Simulation summary

When Hg3Te2Se [Pm] is calculated with Stillinger-Weber (force field), the E_mix (ref. HgSe and HgTe, both R3m) is 7.512 meV atom⁻¹.